Computed values

Crystal	System	Method	Remark	Reactant adsorption energy (negative if bound) [eV]
α-cristobalite SiO2(101) slab with 4.9 single Si–OH groups per square nanometer of surface	reaction O-GaMe2* + NH2 → O-GaMe(CH2)* + NH3 (hydrogen abstraction by a radical; following O-H* + GaMe3 → O-GaMe2* + CH4; the grafted Ga is bonded to one O and one OH of the surface), 1.63 nm² supercell	r²SCAN+rVV10	not checked against measurements; no other adsorption site was searched	-0.55